Zn2SiGeAs4 in I-4, Al substituting for Si, 1 in 4
functional: PBE+D3(BJ)
remark: doubtful: it includes the strain energy of another functional's geometry
ΔE_sub: -0.05 eV

Nb2Mo2SSe7 in P3m1, neutral Mo-on-Se antisite (site 1 of 7), 36-atom cell
functional: rev-vdW-DF2
density of states within about 0.4 eV of the Fermi energy: 0.527 states/eV per atom

layered hexagonal aluminum nitride in P6₃/mmc, neutral V_Al, 48-atom cell, Al-rich
functional: PET-OMat-S (machine-learned potential)
ΔE_f: 8.23 eV

WTaTeS₃, atomically thin sheet
functional: r2SCAN meta-GGA
density of states within about 0.4 eV of the Fermi energy: 0.394 states/eV per atom
ΔE_mix vs. isostructural 2D TaWS₄ and 2D TaWTe₄: 2.853 meV per atom

Ti₂N₂O in Cmc2₁
functional: HSE06 hybrid DFT
calculated band-gap energy: 3.17 eV

Ti2CrMo3N6 in P-31m
functional: DFT (PBE)
remark: doubtful
alloy formation enthalpy from the P-3m1 parent compounds CrMoN₂ and TiMoN₂: -28.16 meV per atom

GaInPSb in P3m1, neutral V_P, 36-atom cell, from the pure elements
functional: rSCAN
remark: doubtful: it includes the strain energy of another functional's geometry
ΔE_f: 1.17 eV

Al₂InAs₃ in I-4m2
functional: PBE0@PBE
calculated band-gap energy: 2.58 eV

IrTiO₄(010) in Cmmm, 9.7 Å film
functional: DFT (PBEsol)
average nearest-neighbor distance: 1.927 Å
film thickness t from the outermost nuclear positions: 8.924 Å
shortest interatomic distance d_min: 1.819 Å

AlB₃N₄, atomically thin sheet
functional: DFT (PBEsol)
remark: doubtful: it includes the strain energy of another functional's geometry
ΔE_mix vs. isostructural 2D BN and 2D AlN: 258.8 meV per atom

HgGeSb2 in R3m, (11-20) surface, 6.7 Å film
functional: r2SCAN meta-GGA
remark: doubtful: it includes the strain energy of another functional's geometry
E_surf: 0.30 J/m2

SnPbS₂(010) in Amm2, 6.2 Å film
functional: r2SCAN meta-GGA
E_surf: 0.45 J/m2